Co4Pt3Ni in Immm / r²SCAN / magnetic moment: 1.21 μB/atom
Tl4CdHgSe4 in P2/m / r²SCAN / bulk elastic modulus: 16 GPa
Al6Cu3Ni2Co in #65, Fe replacing Ni, 1 in 4 / HSE12s (remark: doubtful) / total spin magnetic moment of the cell: 4.663 μB / highest spin magnetic moment among all atomic sites: 2.198 μB
Ag3AsS4 in Pmn21, (100) surface, 11.6 Å film / LDA (remark: doubtful: it includes the strain energy of another functional's geometry) / surface formation energy: 0.42 J/m²
MoSeTe in #58 / PET-MAD-S 1.6+D3(BJ) (machine-learned potential) / V/N: 22.9 A^3/atom
Ag3Pt in #187, Ga replacing Pt, 1 in 9 / r²SCAN / average DOS within approximately ±0.4 eV of the Fermi level: 0.322 states/eV per atom
ZrS(100) surface in #129, 12.5 Å film / r2SCAN+SOC / WF: 3.21 eV
YTlSeTe in P-6m2, (11-20) surface, 8.4 Å film / HSEsol / calculated E_g^dir: 2.172 eV
1T-TiS2, Se replacing S, 1 in 18 / rVV10 / average DOS within approximately ±0.4 eV of the Fermi level: 0.257 states/eV per atom
Bi2SnAs in #12 / optPBE-vdW / average DOS within approximately ±0.4 eV of the Fermi level: 0.582 states/eV per atom
Ir8Ru, thin (110)-oriented layer, about 12 Å thick ({100} on the underlying cubic axes), with Co for the outermost Ir / GGA-PBEsol / average distance from each atom to its closest neighbor: 2.547 Å / thickness between the outermost atoms: 8.950 Å / nearest-neighbor distance between a substituted site and the rest of the film: 2.472 Å
MgHgCdTe3 in P3m1, Al substituting for Hg (site 2 of 2), 1 in 6 / r²SCAN (remark: doubtful: the moment doesn't fit the electron count, so bands are partly filled on this k-mesh) / total spin magnetic moment of the cell: 0.556 μB / highest spin magnetic moment among all atomic sites: 0.069 μB
SnCa2SiO6 in #12 / r²SCAN / V/N: 10.8 A^3/atom
Cr3V(001) surface in #63, 8.1 Å film / r2SCAN+rVV10 / average DOS within approximately ±0.2 eV of the Fermi level: 0.871 states/eV per atom
GaPd2Mn in #123, neutral Ga monovacancy, 32-atom cell / HSE / average DOS within approximately ±0.4 eV of the Fermi level: 0.261 states/eV per atom / spin polarization around the Fermi energy: -16.24 % / total spin magnetic moment of the cell: 37.74 μB / highest spin magnetic moment among all atomic sites: 4.447 μB
PdPtSi2 in Pmn21 / MACE-MPA-0 (machine-learned potential) / polycrystalline transverse sound velocity: 2.555 km s⁻¹ / Debye temperature Θ_D from the average sound velocity: 346.0 K
LaAsP in #14 / HSEsol+SOC / calculated bandgap: 0.27 eV
Hf4NiAl in P4/mcc / GGA-PBEsol / average DOS within approximately ±0.4 eV of the Fermi level: 1.195 states/eV per atom
NiV2Ta3 in #65 / GGA-PBEsol / average DOS within approximately ±0.4 eV of the Fermi level: 1.167 states/eV per atom / alloy formation enthalpy from the Cmmm parent compounds V5Ni and Ta5Ni: -13.22 meV/atom
Sr2Pd4P3Sb in P-4m2, Cd substituting for Sb, 1 in 4 / r²SCAN / substitution energy E_sub: 0.25 eV
PtAuAl4 in P4/mmm, Pb substituting for Al, 1 in 16 / WC / average DOS within approximately ±0.4 eV of the Fermi level: 0.354 states/eV per atom
Ba2CrO3F in P4/nmm, (100) surface, 3.9 Å film / r²SCAN / surface formation energy: 0.83 J/m²
Ga5Ba, thin (10-10)-oriented layer, about 8 Å thick, with Au for the outermost Ga / WC (remark: doubtful) / average DOS within approximately ±0.2 eV of the Fermi level: 0.420 states/eV per atom
LuNiIn2 in Cmcm / MACE-MPA-0 (machine-learned potential) / formation energy per atom: -0.40 eV atom⁻¹
Ru6ZrP4 in #187, neutral P monovacancy (6-fold site), 33-atom cell / r²SCAN / average DOS within approximately ±0.4 eV of the Fermi level: 0.459 states/eV per atom
InTeS2 in R-3m, (10-10) surface, 5.4 Å film / GGA-PBEsol (remark: doubtful: the reference from which the result counts may be unsound) / surface formation energy: 0.41 J/m²
BiAsSe3, neutral Se monovacancy (next to 3 Bi) in a sheet, 45-atom cell, from the pure elements / MACE-MPA-0 (machine-learned potential) / formation energy: 0.82 eV
La4N2O in #166 / r²SCAN / a: 3.671 Å / cell length c: 38.38 Å / mass density: 6.668 g cm⁻³ / average distance from each atom to its closest neighbor: 2.567 Å / smallest interatomic separation: 2.538 Å
Al2In5P7 in #1, Ge replacing In (site 2 of 5), 1 in 10 / WC (remark: doubtful: it includes the strain energy of another functional's geometry) / substitution energy E_sub: 1.09 eV
SnZnAsSb(010) surface in #9, 8.6 Å film / r²SCAN / surface formation energy: 0.57 J/m²
Cu5Ag(010) surface in #38, 5.3 Å film / GGA-PBEsol / surface formation energy: 1.64 J/m²
ZnAg2SiO4 in #7, As replacing Zn, 1 in 4 / r2SCAN+SOC (remark: doubtful: it includes the strain energy of another functional's geometry) / substitution energy E_sub: 2.92 eV